## the reaction SiCH3* → CH3* + Si* on Sc/Si-terminated ScSi(010) (axes c < a < b)
rev-vdW-DF2 results
C-Si distance in the transition state (breaking bond): 2.83 Å
magnitude of the transition state's imaginary frequency (rigid slab): 197 cm-1
net Bader charge on the adsorbate in the transition state: -1.14 e
zero-point correction to the forward barrier: -0.08 eV